DFT results

- Ti3MoCu2 (space group P4/mmm): r2SCAN meta-GGA bulk elastic modulus 148 GPa
- Y<sub>3</sub>NiIn<sub>2</sub>Ga<sub>3</sub> (space group P-62m): MACE-MPA-0 (machine-learned potential) bulk elastic modulus 69 GPa
- Co<sub>3</sub>Ag<sub>2</sub> (space group P3m1): EAM (force field) bulk elastic modulus 145 GPa
- VGe<sub>2</sub>O<sub>6</sub> (space group C2/c): r2SCAN meta-GGA bulk elastic modulus 93 GPa
- ordered ZnSe<sub>0.5</sub>Te<sub>0.5</sub> (space group Cm): Stillinger-Weber (force field) bulk elastic modulus 74 GPa
- Fe<sub>5</sub>Pt<sub>2</sub>PdNi<sub>2</sub> (space group Pmmm): PET-OMat-S (machine-learned potential) bulk elastic modulus 156 GPa
- Ga<sub>6</sub>Al<sub>4</sub>As<sub>5</sub>P<sub>3</sub>Sb<sub>2</sub> (space group C2): MACE-MPA-0+D3(BJ) (machine-learned potential) bulk elastic modulus 78 GPa
- Rh3Co7 (space group Amm2): DFT (PBEsol) bulk elastic modulus 238 GPa
- Zr<sub>3</sub>GeO (space group Cmcm): DFT (PBEsol) bulk elastic modulus 164 GPa
- Li<sub>2</sub>Mg<sub>3</sub>CdSc<sub>2</sub>Te<sub>8</sub> (space group C2): PET-OMat-S (machine-learned potential) bulk elastic modulus 25 GPa
- Cr<sub>4</sub>FeIr<sub>4</sub> (space group Imm2): DFT (PBEsol) bulk elastic modulus 328 GPa
- CoRu<sub>3</sub>Ni<sub>4</sub>Si<sub>4</sub> (space group Pm): MACE-MPA-0 (machine-learned potential) bulk elastic modulus 219 GPa
- Y2Ag2Mg3 (space group C2/m): DFT (PBEsol) bulk elastic modulus 58 GPa
- VPtS<sub>2</sub>Se<sub>2</sub> (space group C2/m): rVV10 bulk elastic modulus 50 GPa
- SrPdP (space group P-6m2): DFT (PBEsol) bulk elastic modulus 83 GPa
- CdHg<sub>2</sub>Te<sub>3</sub> (space group Pmm2): DFT (PBEsol) bulk elastic modulus 42 GPa